First-principles data

CdInGeAsSeCl2 (P-3m1, no. 164) by HSE -> calculated smallest valence-to-conduction band separation at the same k-point 1.73 eV
Ag3Sn2Si3P6 (I-43m, no. 217) by HSE -> calculated smallest valence-to-conduction band separation at the same k-point 0.52 eV
Cu3Ta7O19 (P63, no. 173) by r²SCAN+U -> calculated smallest valence-to-conduction band separation at the same k-point 2.11 eV
Rb6PdGe4Cl24 (C2/m, no. 12) by HSE -> calculated smallest valence-to-conduction band separation at the same k-point 2.98 eV, bandgap calculated with spin–orbit coupling (SOC) 2.84 eV
nitrogen trifluoride (R3m, no. 160) by HSE -> calculated smallest valence-to-conduction band separation at the same k-point 9.04 eV
CsMn4O8 (Cm, no. 8) by HSE -> calculated smallest valence-to-conduction band separation at the same k-point 2.32 eV
silver antimony telluride (P-421m, no. 113) by HSE -> calculated smallest valence-to-conduction band separation at the same k-point 0.35 eV
LiAg2SbSeS3 (P21/c, no. 14) by HSE -> calculated smallest valence-to-conduction band separation at the same k-point 1.89 eV